Calculated properties

triclinic (BF3)(SOF2)(CF4)2 (P1, #1), (01-1) face / r²SCAN+D4 / surface energy σ 0.1 J/m²
beta-V2H (C2/m, #12), (110) face / DFT (r2SCAN) / surface energy σ 2.4 J/m²
monoclinic Ba2TiO4, (11-1) face / DFT (r2SCAN) / surface energy σ 0.7 J/m²
zinc-blende InN, (111) face / r²SCAN+rVV10 / surface energy σ 2.4 J/m²
tetragonal Au2Be (I4/mmm, #139), (103) face / DFT-LDA / surface energy σ 1.4 J/m²
orthorhombic ZnIn2HfN4 (Pmn21, #31), (010) face / r²SCAN+rVV10 / surface energy σ 1.7 J/m²
hexagonal ScAs (P63/mmc, #194), (10-12) face / DFT (r2SCAN) / surface energy σ 1.2 J/m²
Sb2O2ClF (Pc), (210) surface / r²SCAN+rVV10 / surface energy σ 0.2 J/m²
rhombohedral VMo2C2 (R-3m, #166), (01-15) face / DFT (r2SCAN) / surface energy σ 1.7 J/m²
cubic Sr2Y6SbSe7 (Fm-3m, #225), (100) face / DFT (PBEsol) / surface energy σ 0.5 J/m²
tetragonal BiZr2O2 (I4/mmm, #139), (105) face / DFT (r2SCAN) / surface energy σ 0.9 J/m²
tetragonal Pd2CuGa (I4/mmm, #139), (112) face / DFT (PBEsol) / surface energy σ 1.5 J/m²